Q: What does r²SCAN+U give for MnH2F4 in Fdd2?
A: The ρ_calc is 2.85 g cm⁻³ and the energy above the convex hull of competing phases is -12 meV per atom.

Q: What does a test of r²SCAN's magnetic order (no splitting calculated) give for Mn2BaSb2 in I4/mmm?
A: The mean altermagnetic spin-splitting energy calculated with the HSE06 hybrid functional is 0.000 eV.

Q: What does DFT-HSE06 give for lead bismuth oxyiodide (PbBiO2I) in P4/mmm?
A: The energy above the convex hull of competing phases is 23 meV per atom.

Task: estimate the r²SCAN+rVV10 result for CoLiSe2 in I-42d.
Answer: maximum on-site magnetic moment 2.15 Bohr magnetons, saturation magnetisation μ_0M_s 0.00 T, abs((N_↑ − N_↓)/(N_↑ + N_↓)) at E_F 0.0 % and energy by which FM order is favored over the best competing order -102.3 meV per magnetic atom

Q: What does DFT-r2SCAN give for Cu11Pt6Y2 in R-3m?
A: The formation energy from the elements is -0.44 eV atom⁻¹.

Task: estimate the r²SCAN+U result for Tc2MnCaO6 in R3.
Answer: magnetic moment per atom 0.50 μB per atom

Q: What does DFT-HSE06 give for NaCuZr2S5 in C2/m?
A: The calculated smallest direct gap is 1.48 eV.

Task: estimate the r²SCAN+rVV10 result for Pb2CsI5 in Cmmm.
Answer: magnetic moment per atom 0.00 μB per atom

Task: estimate the DFT-HSE06 result for Na2ZnS2 in P42/mcm.
Answer: V/N 20.9 Å3/atom

Q: What does r²SCAN+rVV10 give for Cs2SrSn4Se10 in P1?
A: The V/N is 34.5 Å3/atom.

Q: What does DFT-r2SCAN give for VMnN2 in P4/mmm?
A: The V/N is 9.1 Å3/atom.

Q: What does r²SCAN+U give for MnBO3 in C2/c?
A: The modulus of rigidity (G) is 75.7 GPa and the Young's modulus is 196 GPa.

Q: What does DFT-r2SCAN give for ZrNbTc2 in Fm-3m?
A: The formation energy from the elements is -0.42 eV atom⁻¹.

Q: What does r²SCAN+U+rVV10 fit to orders, mean field give for CrNiRb2Cl6 in I4/mmm (transition: Néel)?
A: The molecular-field Néel point (fit to ordered spin states) is 294 K.

In the lab, AgTaO3 (perovskite type) shows a density of 9.244 g/cm³ (X-ray cell volume).
Q: What does DFT-HSE06 give for silver tantalate (AgTaO3) in R-3c?
A: The calculated smallest direct gap is 3.60 eV, the ρ_calc is 9.20 g cm⁻³ and the energy above the convex hull of competing phases is 8 meV per atom.

Task: estimate the PBEsol+U+V result for Fe2MgF6 in C2/m (element: Fe).
Answer: mean linear-response U 6.50 eV, mean linear-response V (metal–ligand) 1.14 eV and PBEsol+U+V d-orbital weight at the VBM 89 %